DFT results

Task: estimate the optB88-vdW result for AlNaGe (space group No. 129).
Answer: density of states within about 0.2 eV of the Fermi energy 0.136 states/eV per atom

Task: estimate the revPBE result for γ-ZrH (space group P42/mmc).
Answer: density of states within about 0.2 eV of the Fermi energy 0.537 states/eV per atom and mean magnitude of the group velocity on the Fermi surface 3.082 10⁵ m/s

Q: What does DFT (PBE) give for ReAl2 (space group P63/mmc)?
A: The density of states within about 0.2 eV of the Fermi energy is 0.364 states/eV per atom.

Q: What does DFT (PBEsol) give for Mo<sub>2</sub>WNb (space group No. 65)?
A: The density of states within about 0.2 eV of the Fermi energy is 0.455 states/eV per atom, the mean magnitude of the group velocity on the Fermi surface is 7.472 10⁵ m/s, the Hill shear modulus is 117.3 GPa, the E<sub>VRH</sub> is 306.7 GPa, the Poisson's ratio ν<sub>H</sub> in the Hill approximation is 0.307 and the aggregate compressional wave velocity V<sub>P</sub> is 5.872 km/s.